Computed values

According to r²SCAN, VRb₂OF₅ [I4mm] has a calculated Kane energy EP of the lowest direct interband transition of 0.00 eV. According to r2SCAN+rVV10, SbTeI [C2/m] has a calculated Kane energy EP of the lowest direct interband transition of 1.19 eV and a calculated blueshift of the optical absorption onset from the electronic band gap of 0.46 eV. At the r²SCAN level, KCuThSe3 [Cmcm] (gap: HSE06, wavelength: 589, thickness: 500) shows a calculated Kane energy EP of the lowest direct interband transition of 0.03 eV. At the r²SCAN level, GaCdPS [R3m] shows a calculated Kane energy EP of the lowest direct interband transition of 8.44 eV. According to r2SCAN+rVV10, PbSnO₄H₄ [C2] (gap: HSE06, wavelength: 589, thickness: 500) has a calculated Kane energy EP of the lowest direct interband transition of 0.94 eV. According to r2SCAN+rVV10, Hf₂SeS₃ [R3̄m] has a calculated Kane energy EP of the lowest direct interband transition of 0.12 eV and a calculated blueshift of the optical absorption onset from the electronic band gap of 0.58 eV. According to r²SCAN, La₂CBr₂ [R3̄m] has a calculated Kane energy EP of the lowest direct interband transition of 0.02 eV and a calculated blueshift of the optical absorption onset from the electronic band gap of 0.20 eV. According to r²SCAN, MgLiN [R3̄m] (gap: HSE06, wavelength: 589, thickness: 500) has a calculated Kane energy EP of the lowest direct interband transition of 0.41 eV.